Calculated properties

HSE06 gives a substitutional Ge impurity at the Si site (Ge_Si) in barium metasilicate (BaSiO3) in #19 (1/8 substitution) a computed widest gap in the density of states around EF of 6.137 eV and a computed HOMO-LUMO gap of 6.137 eV.
WC gives the Sc5Se4S(100) surface in #87 (film thickness 8.5 Å) (remark: doubtful: it includes the strain energy of another functional's geometry) a surface energy per unit area of 0.90 J m⁻².
r2SCAN gives a 2D sheet of Sn5S6Se4 a cell parameter a of 3.742 angstrom, a b of 32.32 angstrom and a height difference Δz between the highest and lowest atoms of 3.221 angstrom.
HSE06 gives AlBSb2 in #122 a formation enthalpy of 0.30 eV/atom.
MS-PBEl predicts that the (001) surface of Sr2Au in Pnnm (4.5 Å film) has a computed VBM–CBM gap of 0.00 eV.
PET-OMAD-S (machine-learned potential) gives La3Sb in #221 a formation enthalpy of -0.75 eV/atom.
HSE06 predicts that a neutral Bi vacancy defect (v_Bi) (next to 3 Ca and 4 Zn) in Ca2Zn2Bi3 in #2 (28-atom host supercell) has an average DOS within approximately ±0.4 eV of the Fermi level of 0.209 states/eV per atom.
PBEsol gives a substitutional Ag impurity at the Zn site (Ag_Zn) (site 5 of 7) in MgHfZn11 in #2 (1/22 substitution) a substitutional energy of 0.02 eV.
r2SCAN gives Ta2RuNiSi2 in #160 a formation enthalpy of -0.51 eV/atom.
SCAN+rVV10 predicts that the La3NTeSe(010) surface in #11 (film thickness 8.4 Å) has a computed VBM–CBM gap of 0.00 eV.
HSEsol predicts that the (100) surface of ScMnRuSi2 in I-4m2 (5.8 Å film) has a magnetic moment of 0.67 μB/atom.
HSE06 predicts that the IrAg2CuAl4(11-20) surface in #156 (film thickness 10.5 Å) (remark: doubtful: the cells may differ in a second way, such as a distortion that only some of them made, so their differences needn't come from the stated change) has an average DOS within approximately ±0.2 eV of the Fermi level of 0.282 states/eV per atom.
rVV10 gives B substituting for N (site 2 of 2) in AgC4N3 in Ima2 (5.56% B) a computed widest gap in the density of states around EF of 2.095 eV and a computed HOMO-LUMO gap of 0.993 eV.
PBEsol gives the CoNi4Cu5(100) surface in #12 (film thickness 18.6 Å) a magnetic moment of 0.34 μB/atom.
PBEsol+SOC gives the YTi2Ga2(100) surface in #139 (film thickness 4.0 Å) an average DOS within approximately ±0.2 eV of the Fermi level of 1.128 states/eV per atom, a largest atomic spin magnetic moment of 0.848 μ_B and a largest absolute orbital contribution to an atom's magnetic moment of 0.013 μ_B.
PET-OMAD-S (machine-learned potential) gives SrSiAs2 in #122 a second-order elastic constant C44 of 13.45 GPa, a Voigt-Reuss-Hill Poisson ratio ν_VRH of 0.366, a longitudinal wave velocity of the polycrystalline aggregate of 3.773 km s⁻¹, a polycrystalline transverse sound velocity of 1.734 km s⁻¹ and a θD^el of 199.3 K.
BEEF-vdW gives the YFe4Sn6(001) surface in #121 (film thickness 4.7 Å) (remark: doubtful: it includes the strain energy of another functional's geometry) a surface energy per unit area of 0.84 J m⁻².
PBEsol predicts that Hf2Ni in I4/mcm has a formation enthalpy of -0.35 eV/atom.
HSE06 gives a substitutional Pb impurity at the In site (Pb_In) in CrPt6In in #123 (1/4 substitution) an average DOS within approximately ±0.4 eV of the Fermi level of 0.552 states/eV per atom, a spin polarization ratio near the Fermi energy of 38.87 %, a total spin magnetic moment of the cell of 7.981 μ_B and a largest atomic spin magnetic moment of 3.223 μ_B.
rev-vdW-DF2 gives a 2D sheet of Zr4Se3Te5 in #6 (thickness 1 layer) a work function Φ of 5.04 eV.
r2SCAN gives the WFe2Ni(100) surface in #119 (film thickness 5.4 Å) a surface energy per unit area of 2.92 J m⁻².
PBEsol gives the Sr2FeTaO6(010) surface in #14 (film thickness 11.2 Å) (remark: not the ground state) an electron affinity (EA) of 4.60 eV.
PBEsol+DMFT predicts that Mn2CuCoSe4 in P-42m has a max. long-lived d moment (PM state) of 3.649 μ_B and a largest equal-time local magnetic moment of any d shell of 3.819 μ_B.
r2SCAN gives Ni9Ga3B2C in #164 a formation enthalpy of -0.15 eV/atom.